DFT results

Task: estimate the HISS + one-dimensional multiphonon theory with HSE06 coupling result for Zr on Si's site next to interstitial H in alpha-quartz SiO2 in P3221 (net spin 1 μB at charge 0 and 0 μB at charge -1, in a metastable form at charge 0) (remark: one charge is never the lowest (negative U); one vibration describes it poorly; depends on where the coupling is taken; such values missed their lab check badly, and real capture can be far faster).
Answer: direct multiphonon capture cross-section at 300 K (electron capture at charge 0) 3.3e-15 cm²

Task: estimate the DD-r²SCAN + one-dimensional multiphonon theory with HSE06 coupling result for a substitutional N impurity at the O site (NO) in cubic Sc₂O₃ (total magnetic moment 1 μB for q = 0 and 0 μB for q = -1) (remark: other routes probably dominate; such values missed their lab check badly, and real capture can be far faster).
Answer: direct multiphonon capture cross-section at 300 K (hole capture at charge -1) 2.4e-19 cm²

Task: estimate the HISS + one-dimensional multiphonon theory with HSE06 coupling result for Ga on Al's site next to interstitial H in α-Al2O3 in R-3c (net spin 0 μB at charge +1 and 1 μB at charge 0, in a metastable form at charge 0) (remark: one charge is never the lowest (negative U); from an extrapolated curve; near or past the s-wave limit, so it only shows fast capture; such values missed their lab check badly, and real capture can be far faster).
Answer: direct multiphonon capture cross-section at 300 K (electron capture at charge +1) 1.9e-12 cm²

Q: What does HSE06 + one-dimensional multiphonon theory give for N on O's site next to interstitial H in bixbyite In2O3 in Ia-3 (net spin 1 μB at charge +1 and 0 μB at charge 0, in a metastable form at charge +1) (remark: one charge is never the lowest (negative U); other routes probably dominate; depends on where the coupling is taken; such values missed their lab check badly, and real capture can be far faster)?
A: The direct multiphonon capture cross-section at 300 K (electron capture at charge +1) is 4.3e-17 cm², the direct multiphonon capture cross-section at 150 K (electron capture at charge +1) is 2.1e-17 cm², the direct multiphonon capture cross-section at 450 K (electron capture at charge +1) is 7.6e-17 cm², the direct multiphonon capture coefficient at 300 K (electron capture at charge +1) is 1.1e-09 cm³/s and the activation energy of the capture cross-section near 300 K (electron capture at charge +1) is 0.04 eV.

Q: What does r²SCAN + one-dimensional multiphonon theory with HSE06 coupling give for O at an interstitial site (Oᵢ) in w-AlN (M_tot = 1 μ_B at q = -1, M_tot = 0 μ_B at q = -2, metastable state at q = -1) (remark: one charge is never the lowest (negative U); from an extrapolated curve; other routes probably dominate; such values missed their lab check badly, and real capture can be far faster)?
A: The direct multiphonon capture cross-section at 300 K (hole capture at charge -2) is 1.4e-19 cm².

Task: estimate the DD-r²SCAN + one-dimensional multiphonon theory with HSE06 coupling result for Re on Ti's site in tetragonal SrTiO3 in I4/mcm (net spin 1 μB at charge +2 and 2 μB at charge +1) (remark: the carrier changes its orbital on the way; depends on the cell's size; may include a distortion of the host itself; from an extrapolated curve; such values missed their lab check badly, and real capture can be far faster).
Answer: direct multiphonon capture cross-section at 300 K (electron capture at charge +2) 1.4e-14 cm² and direct multiphonon capture cross-section at 300 K (hole capture at charge +1) 3e-21 cm²

Task: estimate the HSE06 + one-dimensional multiphonon theory result for a substitutional Ir impurity at the Zr site (IrZr) in m-ZrO₂ (total magnetic moment 1 μB for q = -4 and 0 μB for q = -5) (remark: it has rearranged away from the named sites; one charge is never the lowest (negative U); other routes probably dominate; the repulsion is overstated; such values missed their lab check badly, and real capture can be far faster).
Answer: direct multiphonon capture cross-section at 300 K (electron capture at charge -4) 6.4e-23 cm², direct multiphonon capture cross-section at 450 K (electron capture at charge -4) 4.4e-22 cm², direct multiphonon capture coefficient at 300 K (electron capture at charge -4) 4.3e-16 cm³/s and activation energy of the capture cross-section near 300 K (electron capture at charge -4) 0.13 eV

Task: estimate the HSE06 + one-dimensional multiphonon theory result for B on Si's site next to Si on N's site in beta-Si3N4 in P63/m (on the N site with 3 Si neighbours at a mean 1.73 Å, net spin 1 μB at charge -1 and 0 μB at charge -2, in a metastable form at charge -2) (remark: one charge is never the lowest (negative U); the same atoms are lower as another defect; such values missed their lab check badly, and real capture can be far faster).
Answer: direct multiphonon capture cross-section at 300 K (electron capture at charge -1) 7.7e-20 cm², direct multiphonon capture cross-section at 150 K (electron capture at charge -1) 1.2e-20 cm², direct multiphonon capture cross-section at 450 K (electron capture at charge -1) 1.7e-19 cm², direct multiphonon capture coefficient at 300 K (electron capture at charge -1) 1.1e-12 cm³/s and activation energy of the capture cross-section near 300 K (electron capture at charge -1) 0.06 eV

Task: estimate the HSE06 + one-dimensional multiphonon theory result for substitutional Au next to Mn at an interstitial site (Au_Si–Mnᵢ) in diamond cubic Si (total magnetic moment 3 μB for q = +1 and 4 μB for q = 0) (remark: may be a broken-symmetry spin state; from an extrapolated curve; other routes probably dominate; such values missed their lab check badly, and real capture can be far faster).
Answer: direct multiphonon capture cross-section at 300 K (hole capture at charge 0) 8.5e-19 cm², direct multiphonon capture cross-section at 150 K (hole capture at charge 0) 1.6e-20 cm², direct multiphonon capture cross-section at 450 K (hole capture at charge 0) 9.3e-18 cm², direct multiphonon capture coefficient at 300 K (hole capture at charge 0) 1.3e-11 cm³/s and activation energy of the capture cross-section near 300 K (hole capture at charge 0) 0.16 eV

Q: What does DD-r²SCAN + one-dimensional multiphonon theory with HSE06 coupling give for a substitutional Ti impurity at the Hf site next to N at an interstitial site (Ti_Hf–Nᵢ) in baddeleyite-type HfO₂ (M_tot = 0 μ_B at q = +1, M_tot = 1 μ_B at q = 0, metastable state at q = 0) (remark: one charge is never the lowest (negative U); other routes probably dominate; such values missed their lab check badly, and real capture can be far faster)?
A: The direct multiphonon capture cross-section at 300 K (electron capture at charge +1) is 8.8e-21 cm².

Q: What does r²SCAN + one-dimensional multiphonon theory with HSE06 coupling give for a substitutional Ir impurity at the Ti site (IrTi) in rutile (TiO₂) (total magnetic moment 3 μB for q = +2 and 2 μB for q = +1) (remark: depends on the cell's size; the host also self-traps holes; other routes probably dominate; such values missed their lab check badly, and real capture can be far faster)?
A: The direct multiphonon capture cross-section at 300 K (hole capture at charge +1) is 2.5e-19 cm².

Task: estimate the DD-r²SCAN + one-dimensional multiphonon theory with HSE06 coupling result for Zn on Ga's site next to a vacancy of Ga in InGaZnO4 in P2/m (with its cations ordered, net spin 1 μB at charge -1 and 0 μB at charge -2) (remark: one charge is never the lowest (negative U); the spin is unsure; the pair isn't bound at some charges; one vibration describes it poorly; such values missed their lab check badly, and real capture can be far faster).
Answer: direct multiphonon capture cross-section at 300 K (electron capture at charge -1) 1e-17 cm²